Computed values

With r2SCAN+rVV10, we obtain for a surface Al atom (bonded to 5 O; 4.1 Å below the adsorbate-free surface's top heavy atom) beside the adsorbed product of the step O-H* + SiH(NMe2)3 → O-SiH(NMe2)2* + HNMe2 on chlorinated α-Al2O3(0001), with 5.1 terminal Cl and 5.1 bridging OH per nm² (coverage 0.73 per nm²) (remark: the product may have lower forms) a min. Al-O bond distance of 1.80 Å and a d_max(Al–O) of 1.88 Å.